First-principles data

transition-state theory on rev-vdW-DF2//r²SCAN+rVV10 (no better than guessing on published processes) run on natively oxidised tungsten (modelled by amorphous WO3 with 4.1 OH per square nanometre) against amorphous SiO2 with 4.1 OH per square nanometre, initial uptake of dimethylbis(methylcyclopentadienyl)hafnium with no inhibitor, precursor at 10 Pa (remark: this method missed its lab check on sticking probabilities; first steps on ideal surfaces, not a film's selectivity; one patch of a glass that a learned potential made; the slab has a lower form; this approach missed its lab check on selectivity) finished: log10 of the uptake rate on oxidised W over that on SiO2 (150 °C) = 1.3, log10 of the uptake rate on oxidised W over that on SiO2 (250 °C) = 1.8, log10 of the uptake rate on oxidised W over that on SiO2 (350 °C) = 1.7